Crystal  Symmetry  Functional  Result
monoclinic Mn13Pd7Zn  C2  DFT-r2SCAN  G-modulus 58 GPa; E-modulus 150 GPa
monoclinic Cu2O5Ru2  C2  DFT-r2SCAN  net spin moment 0.01 Bohr magnetons per atom